reaction CoBr(CO)3(g) + e⁻ → Co(CO)3(g) + Br⁻(g)
functional: ωB97M-V//ωB97X-D3(BJ)
remark: not checked against measurements; a ground state's spin is unsure
thermodynamic threshold energy at 0 K: -0.19 eV

gas-phase dissociative ionization e⁻ + Mo(NtBu)2H2 → Mo(NtBu)2H⁺ + H + 2 e⁻
functional: B2GP-PLYP-D3(BJ)//ωB97X-D3(BJ)
remark: not checked against measurements
thermodynamic threshold energy at 0 K: 9.31 eV

the gas-phase dissociative ionization e⁻ + Si(NEtMe)(OMe)3 → Si(NEtMe)(OMe)2⁺ + OCH3 + 2 e⁻
functional: r²SCAN-D4//ωB97X-D3(BJ)
remark: not checked against measurements
thermodynamic threshold energy at 0 K: 10.58 eV

SbHF⁻ formation by electron attachment to gas-phase SbH2F with loss of a neutral hydrogen atom
functional: PBE0-D3(BJ)//ωB97X-D3(BJ)
remark: not checked against measurements
thermodynamic threshold energy at 0 K: 1.30 eV

gas-phase dissociative electron attachment e⁻ + GeCl3(Me-amd) → GeCl2(Me-amd)⁻ (rearranged) + Cl, Me-amd: N,N'-dimethylacetamidinato
functional: r²SCAN-D4//ωB97X-D3(BJ)
remark: not checked against measurements
thermodynamic threshold energy at 0 K: 0.80 eV

O⁻ formation from gaseous MoOCl by electron-induced ion-pair dissociation, leaving MoCl⁺
functional: r²SCAN-D4//ωB97X-D3(BJ)
remark: not checked against measurements
thermodynamic threshold energy at 0 K: 13.11 eV

gas-phase dissociative electron attachment e⁻ + SbPhCl2 → SbPhCl + Cl⁻
functional: B2GP-PLYP-D3(BJ)//ωB97X-D3(BJ)
remark: not checked against measurements
thermodynamic threshold energy at 0 K: -0.13 eV

gas-phase dissociative ionization e⁻ + Te(tBu)F → TeF⁺ + tBu + 2 e⁻
functional: ωB97M-V//ωB97X-D3(BJ)
remark: not checked against measurements
thermodynamic threshold energy at 0 K: 11.28 eV

SiO(OH)⁺ formation from gas-phase Si(O)H(OH) (e⁻ + Si(O)H(OH) → SiO(OH)⁺ + H + 2e⁻)
functional: PBE0-D3(BJ)//ωB97X-D3(BJ)
remark: not checked against measurements
thermodynamic threshold energy at 0 K: 12.84 eV

reaction HfCl4(C2H4)(g) + e⁻ → HfCl4(g) + C2H4⁺(g) + 2e⁻
functional: PBE0-D3(BJ)//ωB97X-D3(BJ)
remark: not checked against measurements
thermodynamic threshold energy at 0 K: 10.42 eV

reaction IrHCl2(g) + e⁻ → IrCl2(g) + H⁻(g)
functional: r²SCAN-D4//ωB97X-D3(BJ)
remark: not checked against measurements
thermodynamic threshold energy at 0 K: 2.16 eV

gas-phase ion-pair dissociation e⁻ + TiH3Cl → TiH3⁺ (rearranged) + Cl⁻ + e⁻
functional: r²SCAN-D4//ωB97X-D3(BJ)
remark: not checked against measurements
thermodynamic threshold energy at 0 K: 8.32 eV

the gas-phase dissociative electron attachment e⁻ + C3H6 → C2H3 + CH3⁻, parent molecule: propene
functional: CCSD(T)//ωB97X-D3(BJ)
remark: not checked against measurements
thermodynamic threshold energy at 0 K: 4.22 eV

gas-phase ion-pair formation e⁻ + HiPr-fmd → (CH3)2CHNHCHNC(CH3)2⁺ + H⁻ + e⁻, parent molecule: N,N'-diisopropylformamidine
functional: r²SCAN-D4//ωB97X-D3(BJ)
remark: not checked against measurements
thermodynamic threshold energy at 0 K: 7.99 eV

gas-phase dissociative electron attachment e⁻ + MoOCl(OtBu) → MoOCl + OtBu⁻
functional: r²SCAN-D4//ωB97X-D3(BJ)
remark: not checked against measurements
thermodynamic threshold energy at 0 K: 2.47 eV

reaction HfF4(NH3)(g) + e⁻ → HfF4⁻(g) + NH3(g)
functional: B2GP-PLYP-D3(BJ)//ωB97X-D3(BJ)
remark: not checked against measurements
thermodynamic threshold energy at 0 K: 0.65 eV

gas-phase dissociative ionization e⁻ + Ru(CO)(CNMe) → Ru(CO)⁺ + CNMe + 2 e⁻, CNMe: methyl isocyanide
functional: PBE0-D3(BJ)//ωB97X-D3(BJ)
remark: not checked against measurements; a ground state's spin is unsure
thermodynamic threshold energy at 0 K: 9.43 eV

Ir(CO)3⁺ formation from gas-phase IrBr(CO)3 (e⁻ + IrBr(CO)3 → Ir(CO)3⁺ + Br + 2e⁻)
functional: ωB97M-V//ωB97X-D3(BJ)
remark: not checked against measurements
thermodynamic threshold energy at 0 K: 11.02 eV

reaction W(CO)(NO)(g) + e⁻ → W(NO)⁻(g) + CO(g)
functional: CCSD(T)//ωB97X-D3(BJ)
remark: not checked against measurements; some of this molecule's thresholds have a large triples correction; spin-contaminated; a ground state's spin is unsure
thermodynamic threshold energy at 0 K: -0.31 eV

gas-phase dissociative electron attachment e⁻ + HfCl4(NMe3) → HfCl3(NMe3)⁻ + Cl
functional: B2GP-PLYP-D3(BJ)//ωB97X-D3(BJ)
remark: not checked against measurements
thermodynamic threshold energy at 0 K: 4.58 eV

I⁺ fragment ion production via e⁻ + CH2I → CH2 + I⁺ + 2e⁻ in the gas phase
functional: B2GP-PLYP-D3(BJ)//ωB97X-D3(BJ)
remark: not checked against measurements
thermodynamic threshold energy at 0 K: 13.00 eV

reaction GeF2I2(g) + e⁻ → GeFI2(g) + F⁻(g)
functional: PBE0-D3(BJ)//ωB97X-D3(BJ)
remark: not checked against measurements
thermodynamic threshold energy at 0 K: 1.54 eV

neutral loss of NO on electron ionization of gaseous Co(CO)3(NO) (products: Co(CO)3⁺ + NO + 2 e⁻)
functional: B2GP-PLYP-D3(BJ)//ωB97X-D3(BJ)
remark: not checked against measurements
thermodynamic threshold energy at 0 K: 8.84 eV

reaction VO(OH)3(g) + e⁻ → VO(OH)2(g) + OH⁺(g) + 2e⁻
functional: ωB97M-V//ωB97X-D3(BJ)
remark: not checked against measurements; unsure, as CCSD(T) disagrees
thermodynamic threshold energy at 0 K: 16.82 eV